Simulation summary

Within DFT-PBEsol, monoclinic Cd1 Ga1 Na1 Te3 in #8 is found to have an average of the 4 shortest interatomic distances from the Na site of 3.024 Å.